DFT results

decomposition of adsorbed Al(CH3)2 to adsorbed Al(CH3) and adsorbed CH3 on the Ru(10-11) surface by rev-vdW-DF2 (remark: this method puts whole depositions too far uphill) → reaction energy for separately adsorbed reactants and products -0.93 eV
amorphous In-Zn oxide (In:Zn = 1:3), O atom (bonded to 1 In and 2 Zn at 1.89 to 2.12 Å), defect-free, quenched sample 4 by r2SCAN with semicore states (remark: such values missed their lab check; a learned potential made the glass) → NQCC C_Q for ¹⁷O -3.68 MHz
PH2* dissociation to PH* + H* on the IrAl(110) surface exposing both Al and Ir by r2SCAN+rVV10//rev-vdW-DF2 (remark: not checked against measurements) → reaction energy for separately adsorbed reactants and products -0.05 eV
pristine W(110), ordered monolayer of the amine C18H39N (R-NH2 → RNH2*, R = octadecyl) by optB88-vdW on rev-vdW-DF2 geometries (remark: not checked against measurements; a small difference, which magnifies errors) → differential reaction energy per molecule from 3.54 to 4.04 molecules/nm² (negative = favorable) -2.7 eV, differential reaction energy per molecule from 4.04 to 4.72 molecules/nm² (negative = favorable) -2.9 eV
amorphous indium gallium zinc oxide with an atomic ratio of In:Ga:Zn = 2:2:1, O atom (bonded to 3 In and 1 Ga at 1.96 to 2.31 Å), melt-quench model no. 1, without defects by r2SCAN with semicore states (remark: such values missed their lab check; a learned potential made the glass) → NQCC C_Q for ¹⁷O -2.17 MHz
reaction Sc(Me-amd)Cp2(g) + 3 AlH3(N(CH3)3)(g) → Al3Sc(s) + 12/5 CpH(g) + 3 N(CH3)3(g) + 2 HCN(g) + 29/5 H2(g), Me-amd: N,N'-dimethylacetamidinate by RPBE//rev-vdW-DF2 (remark: this method missed its lab check, putting depositions too far uphill) → E_elec(products) − E_elec(reactants) 4.54 eV, reaction free energy at 200 °C with each gas at 1 bar -1.95 eV, reaction free energy at 300 °C with each gas at 1 bar -3.14 eV, reaction free energy at 400 °C with each gas at 1 bar -4.34 eV
amorphous SiO2 on β-Ga2O3(-201), Ga atom (bonded to 6 O at 1.94 to 2.06 Å; 7.0 Å into the β-Ga2O3 from the interface) in a stack by PBEsol ΔSCF on HSE06 geometries (remark: atoms' shifts narrowly missed their lab check; one small model of the interface) → Ga 2p binding energy shift with respect to the average peak position within the β-Ga2O3 -0.03 eV, initial-state part of the Ga 2p shift (relative to the mean line inside the β-Ga2O3) -0.08 eV, final-state (screening) part of the Ga 2p shift (relative to the mean line inside the β-Ga2O3) 0.05 eV
P42/nmc-phase HfO2 whose cation sites are 6.25% Al and whose O sites are 1.56% vacant, the vacancies compensating the dopant, Hf30Al2O63 SQS supercell, one configuration, matched to the polar phase's (001) plane at +3% biaxial strain, own lowest-energy orientation by DFT-LDA (remark: the same calculation in r2SCAN+rVV10 missed its lab check; the tetragonal cell is distorted, and is tetragonal only on average) → energy difference with respect to the film in the monoclinic phase 119.8 meV per formula unit
α-cristobalite SiO2(101) with 4.9 single silanols per nm², Ru atom (in HRu; bonded to H, and to 3 O of the surface) of the adsorbed product of the step O-Ru(C5H5)* + H2 → O-RuH* + CpH (earlier: RuCp2 binds at O-H and loses Cp as CpH), coverage 0.61 per nm² by r2SCAN on r2SCAN+rVV10 geometries (remark: the product may have lower forms) → ground-state QTAIM charge of Ru 0.77 e, Bader charge on Ru in the core-hole state, including the charge of the hole 0.83 e, on-site spin magnetic moment μ_s of Ru (ground state, no core hole) 1.79 Bohr magnetons, spin moment on the ruthenium atom in the core-hole final state 1.42 Bohr magnetons, extra electrons in the adsorbate's Bader volumes with the core hole relative to the ground state (overestimate of charge transfer) 0.63
one Pd atom on free-standing monolayer h-BN with a six-atom hole (one ring), where it lands, in a periodic sheet of 66 atoms by HSE06+rVV10 on r2SCAN+rVV10 geometries → top filled electronic level, measured from the vacuum level on the side where the atom sits -5.98 eV, E_LUMO vs. vacuum level on the side with the atom -2.67 eV
3C-SiC, substitutional Co on the Si site (CoSi), ground-state configuration in each charge state by r2SCAN meta-GGA (remark: the spin is unsure; not checked against measurements) → ε(−/0) − E_v 1.42 eV, d(E_T − E_V)/dp, 0/-1 level 16 meV/GPa, pressure coefficient of the depth of the (0/-1) charge transition level below the conduction band edge -19 meV/GPa
Hf(OMe)4 adsorbed on Si(100)-(2×1), with one OH and one H on each dimer, and every OH on the same side of the row, non-dissociative adsorption, θ = 0.85 nm⁻² by r2SCAN+rVV10 → shortest bond from adsorbate Hf to surface O 2.25 Å, shortest H···O hydrogen-bond distance (surface O-H donor) 1.78 Å, largest change in Hf–O bond distance upon adsorption 0.089 Å, largest change in C–O bond distance upon adsorption 0.028 Å
wurtzite GaN alloyed with In at 4.17% of the cation sites, stress-free, single Ga46In2N48 special quasirandom structure, collective polarization reversal through the hexagonal-BN-like intermediate by r2SCAN+rVV10 → average displacement of the anions with respect to the cations 1.280 Å, effective charge per anion over the polarization reversal path -2.97 e
Ge1 Sb1 Zr1 (P4/nmm), geometry optimized at the r²SCAN level by r2SCAN + Boltzmann transport with a constant mean free path (remark: this method missed its lab check; a component's sign depends on the scattering that is assumed; so anisotropic that a polycrystal's value can lie far from the mean) → ordinary Hall coefficient for B ∥ a and ω_cτ ≪ 1 at 295 K (R_H < 0 for electrons) 3.29 ×10⁻¹⁰ m³/C, ordinary Hall coefficient R_0 in the low-field limit (T = 295 K, H ∥ c, negative for electrons) 3.94 ×10⁻¹⁰ m³/C, directional mean of the ordinary Hall coefficient for ω_cτ ≪ 1 at 295 K (R_H < 0 for electrons) 3.50 ×10⁻¹⁰ m³/C
cubic Y2O3 (Ia-3), vacancy of Y, in its lowest form at each charge by HSE06 hybrid DFT (remark: not checked against measurements) → change in defect formation energy at -1.5% volumetric strain under hydrostatic deformation, charge state -3, Fermi level at the VBM 194 meV, change in defect formation energy at +1.5% volumetric strain under hydrostatic deformation, charge state -3, Fermi level at the VBM -203 meV, ΔE_f at -2% biaxial strain in the (001) plane, lowest-energy defect orientation, q = -3, E_F = E_VBM 108 meV, ΔE_f at +2% biaxial strain in the (001) plane, lowest-energy defect orientation, q = -3, E_F = E_VBM -495 meV, formation enthalpy change of the defect in charge state -3 with uniaxial loading along [110] to -1% strain, preferred orientation, Fermi energy at the valence-band edge -12 meV, formation enthalpy change of the defect in charge state -3 with uniaxial loading along [110] to +1% strain, preferred orientation, Fermi energy at the valence-band edge -127 meV
second transition state in the aqueous cleavage of the Ge-Si bond of GeH2(SiH3)-SiH3 (a cluster model of SiGe) by water (helped by ethylenediamine), 3 further explicit waters, etchant at 1 mol/L, direct path with no adduct; at this point: H transfer by ωB97M-V/SMD//B3LYP-D4 → intrinsic atomic orbital partial charge on the central germanium atom 0.62 e, net atomic charge of the leaving Si from IAO population analysis 0.01 e
isolated system of one neutral rubidium atom and one neutral hafnium atom, pair energy minus the sum of the isolated-atom energies, lowest state found by scalar-relativistic MP2 (remark: not checked against measurements) → two-body interaction energy at 0.45 Å separation 4375.3 eV, two-body interaction energy at 0.5 Å separation 3139.7 eV, two-body interaction energy at 0.6 Å separation 1640.3 eV, two-body interaction energy at 0.7 Å separation 920.8 eV, two-body interaction energy at 0.8 Å separation 552.7 eV, two-body interaction energy at 0.9 Å separation 344.7 eV
wurtzite-type AlN with zinc substituted on 16.7% and silicon on 16.7% of the cation sites, (0001)-oriented film at +2% biaxial strain, single Al32Zn8Si8N48 special quasirandom structure by r2SCAN+rVV10 → mean in-plane Born effective charge of Al (plane normal to c) 2.59 e, mean Z*_∥(Al), parallel to c 2.76 e, mean in-plane Born effective charge of Zn (plane normal to c) 1.84 e, mean Z*_∥(Zn), parallel to c 1.95 e, mean in-plane Born effective charge of Si (plane normal to c) 3.13 e, mean Z*_∥(Si), parallel to c 3.20 e
the gas-phase ion-pair formation e⁻ + CH2=CMeCOOMe → CH3OCO⁻ + CH3CCH2⁺ + e⁻, parent molecule: methyl methacrylate by ωB97M-V//ωB97X-D3(BJ) (remark: not checked against measurements) → 0 K thermochemical threshold energy 10.34 eV
amorphous HfO2 with 6.7 OH groups/nm², N atom (bonded to 2 C and Hf; accepting an H bond from O) of intact adsorbed Hf(NMe2)4, at a coverage of 0.84/nm² by r2SCAN+rVV10 (remark: one small patch, and a learned potential made the glass; at best metastable, as a reacted form is lower; a bond of the surface opens) → shortest N–C bond 1.45 Å, N-C bond length (max) 1.46 Å, interatomic distance between bonded N and Hf atoms 2.06 Å, r(H···A) as hydrogen-bond acceptor from O–H 1.87 Å, vertical position with respect to the top non-H surface atom prior to adsorption 1.1 Å
hydrogenated amorphous silicon carbonitride (a-SiCN:H, 21 at.% H, Si46N32C26H28 cell), one Kr atom, one cell's bottleneck, 11 Si/5 C/6 N ring, center 1.73 Å from nearest pristine-glass atom, min. contact 2.34 Å (Kr–H) by rev-vdW-DF2 on r2SCAN+rVV10 geometries (remark: not checked against measurements; the glass is a bond-switching model; counted from a lower form of the glass) → diffusion barrier (highest point on the lowest-barrier path through the glass, relative to the lowest-energy site) 1.42 eV
a-Si3N4 with 4.3 NH2/nm² and 4.3 NH/nm², reaction NH2* + EtSH → SEt* + NH3 (EtSH = ethanethiol), 1.16 nm² periodic slab, gas held at 10 Pa by transition-state theory on HSE06-D3(BJ)//r2SCAN+rVV10 (remark: not checked against measurements; its edge-sharing tetrahedra may be unusually reactive; one patch of a glass that a learned potential made; the slab has a lower form) → Arrhenius activation energy of the gaseous product's desorption step, 250 °C 0.43 eV, log10 of the desorption rate constant of the gaseous product in s⁻¹ at 250 °C 10.7
regular C-C bond site near the 4H-SiC/SiO2 interface (polar (0001)/(000-1) faces, model 4), 1.1 Å into the 4H-SiC from interface 1, the Si face, (0001), of 4H-SiC against SiO2, total charge 0, reaction: C-C + HCl → C-Cl + H-C by HISS (remark: one path at one site in one model; more than one step, with one saddle converged; not checked against measurements) → forward energy barrier 4.47 eV, reverse energy barrier 0.25 eV
aqueous equilibrium [Cr(H2O)6]³⁺ + C2H4O7P2⁴⁻ ⇌ [Cr(C2H4O7P2)(H2O)4]⁻ + 2 H2O, ligand, in any protonation state: 1-hydroxyethane-1,1-diphosphonate by ωB97M-V/C-PCM//B3LYP-D4 with no outer waters (remark: the same calculation in ωB97M-V/SMD missed its lab check) → log10 of the complex formation constant at 25 °C 78.3